* rock-salt HfN (Fm-3m): PET-OMat-S (machine-learned potential) isotropic aggregate VP 5.628 km/s, transverse wave speed cT in a polycrystalline solid 3.138 km/s, elastic Debye temperature θD 458.8 K [experimental value: Debye temperature = 421 K (calorimetric)]
* In2Ga3AlSb6 (indium gallium aluminum antimonide) (#156): SevenNet-l3i5 (machine-learned potential) minimum optical phonon frequency ω_min at the Γ point (imaginary modes negative) 21.12 cm⁻¹
* RbAgS (P4/nmm), on the lattice of RbNaS: RPBE electron band mass 0.21 mₑ
* K2PdCl4 (P4/mmm), +3.6% biaxial strain in the (100) plane, other dimensions held: PET-OMAD-S (machine-learned potential) ΔE vs. the undeformed cell 6.976 meV per atom, mean biaxial stress (tension positive) 0.988 GPa
* ordered In0.5Ga0.5P (#115): DFT (r2SCAN) ΔEf -0.42 eV atom⁻¹
* ZrSn2Te6 (zirconium tin telluride), 2D sheet: WC electronic DOS in a window of about ±0.2 eV centered on the Fermi energy 0.328 states/eV per atom
* ordered Cd0.5Zn0.5MoO4 (#3): PET-OMat-S (machine-learned potential) average volume per atom 12.3 Å3/atom
* zinc germanium dinitride (#160): PET-OMAD-S (machine-learned potential) ΔEf -0.16 eV atom⁻¹
* intermetallic Fe2Pt3Ni3 (#25), +2.4% biaxial strain in the (001) plane, other dimensions held: SCAN magnetic moment 1.30 μB/atom
* HfS2, sheet, +2% uniaxial strain along a shortest lattice vector, other dimensions held: DFT (PBEsol) ionization potential (IP) 6.45 eV
* Cd3HgZn2S6 (Cm), +2.4% uniaxial strain along [100]: DFT (r2SCAN) hole effective mass (harmonic mean over directions) 0.397 mₑ, ΔE vs. the undeformed cell 2.304 meV per atom, stress along the uniaxial loading direction (positive for tension) 1.439 GPa
* SnGeSi2O8 (Pm): GW (G₀W₀@PBE) computed Eg 4.49 eV